Computed values

With WC, we obtain for AlB2-type hafnium diboride in P6/mmm a density of states N(E) averaged over approximately EF ± 0.2 eV of 0.099 states/eV per atom.
With PBE+SOC, we obtain for Ti2SiGe in Pmmm (+1% biaxial strain in the (001) plane, other dimensions held) a density of states N(E) averaged over approximately EF ± 0.2 eV of 0.612 states/eV per atom.
With PBE, we obtain for Ni2GeSi in Pmn2_1 (-1.5% biaxial strain in the (001) plane) (remark: doubtful) a density of states N(E) averaged over approximately EF ± 0.2 eV of 0.329 states/eV per atom and a strain energy per atom of 3.964 meV per atom.
Calculations on GaSnC2 in R-3m (at 7.5 GPa) with PBEsol yield a density of states N(E) averaged over approximately EF ± 0.2 eV of 0.429 states/eV per atom and a mean magnitude of the group velocity on the Fermi surface of 6.462 10⁵ m/s.
Calculations on Hf3NbN4 in R-3m (-1% biaxial strain in the (0001) plane) with WC (remark: doubtful) yield a density of states N(E) averaged over approximately EF ± 0.2 eV of 0.346 states/eV per atom.
With LDA (VWN), we obtain for Cd3Al in P-6m2 (remark: doubtful) a density of states N(E) averaged over approximately EF ± 0.2 eV of 0.349 states/eV per atom and a mean magnitude of the group velocity on the Fermi surface of 9.050 10⁵ m/s.
With PBE, we obtain for Ge2SbGaTe5 in P3m1 a density of states N(E) averaged over approximately EF ± 0.2 eV of 0.288 states/eV per atom.
Calculations on TaIrCo2 in P4/mmm with PBE yield a density of states N(E) averaged over approximately EF ± 0.2 eV of 0.816 states/eV per atom and a mean magnitude of the group velocity on the Fermi surface of 3.020 10⁵ m/s.
Calculations on MnCo6Pt in P4/mmm (+0.75% biaxial strain in the (100) plane) with PBEsol yield a density of states N(E) averaged over approximately EF ± 0.2 eV of 1.612 states/eV per atom, a spin polarisation in the vicinity of the Fermi level of -18.23 %, a maximum spin magnetic moment on a single atom of 1.566 μ_B, a strain energy per atom of 0.854 meV per atom and an average in-plane normal stress (+ tensile, − compressive) of 2.028 GPa.
With PBEsol, we obtain for KSrAl7Ge in P4mm (remark: doubtful) a density of states N(E) averaged over approximately EF ± 0.2 eV of 0.302 states/eV per atom.
With PBE, we obtain for 1T-nickel ditelluride in P-3m1 (-2% uniaxial strain along [0001]) a density of states N(E) averaged over approximately EF ± 0.2 eV of 0.514 states/eV per atom and a mean magnitude of the group velocity on the Fermi surface of 6.041 10⁵ m/s.
With revTPSS, we obtain for Mg2YB6 in Cmmm a density of states N(E) averaged over approximately EF ± 0.2 eV of 0.188 states/eV per atom.
Calculations on face-centered cubic columbium with LDA (VWN) yield a density of states N(E) averaged over approximately EF ± 0.2 eV of 1.521 states/eV per atom and a mean magnitude of the group velocity on the Fermi surface of 5.099 10⁵ m/s.
With PBE, we obtain for hcp palladium in P6_3/mmc a density of states N(E) averaged over approximately EF ± 0.2 eV of 2.412 states/eV per atom, a mean magnitude of the group velocity on the Fermi surface of 2.386 10⁵ m/s, a VRH shear modulus G of 35.55 GPa, a Young's modulus (Voigt–Reuss–Hill average) of 99.57 GPa, an elastic modulus C11 of 226.4 GPa and an elastic modulus C12 of 159.9 GPa. Experimentally, Pd (Fm-3m) has a shear modulus of 44.1 GPa (polycrystal, 293 K). Experimentally, Pd (fcc, Fm-3m) has a Young's modulus of 123 GPa.
With PBE, we obtain for GaInAsBi in Pmm2 (remark: doubtful) a density of states N(E) averaged over approximately EF ± 0.2 eV of 0.079 states/eV per atom.
With r2SCAN, we obtain for AuInSn in Cm (+3% biaxial strain in the (001) plane) a density of states N(E) averaged over approximately EF ± 0.2 eV of 0.327 states/eV per atom, a strain energy per atom of 11.53 meV per atom and an average in-plane normal stress (+ tensile, − compressive) of 2.620 GPa.